Computed values

optB88-vdW run on orthorhombic Al2Co2Ni2CuAg in Cmmm, No. 65 finished: magnetic moment = 0.20 μB per atom
HSE06 hybrid DFT run on IrCo2Pt in R-3m, (11-20) surface, 7.9 Å film finished: magnetic moment = 1.30 μB per atom
r2SCAN meta-GGA run on tetragonal MgMnGe(100) slab in P4/nmm, No. 129, 3.8 Å film finished: magnetic moment = 1.21 μB per atom
r2SCAN meta-GGA run on trigonal BaRhBiO6(11-20) slab in P312, No. 149, 5.4 Å film finished: magnetic moment = 0.00 μB per atom
HSE06 hybrid DFT run on Fe3Pt, (100) film, about 7 Å thick finished: magnetic moment = 2.45 μB per atom
N12-SX run on tetragonal AgCuAsO4 in I-4, No. 82 finished: magnetic moment = 0.14 μB per atom
r2SCAN-L run on Pd3Ni in P63/mmc finished: magnetic moment = 0.49 μB per atom
rVV10 run on monoclinic Hf4VS8Se2 in Cm, No. 8 finished: magnetic moment = 0.07 μB per atom